Crystal	System	Method	Remark	Quadrupole coupling C_Q of ⁶⁷Zn [MHz]	Field-gradient asymmetry η
a-InGaZnO4 obtained at a quenching rate of 270 K ps⁻¹	Zn atom (bonded to 3 O at 1.85 to 2.01 Å), defect-free, quenched sample 1	r²SCAN	such values missed their lab check; a learned potential made the glass	50.0	0.52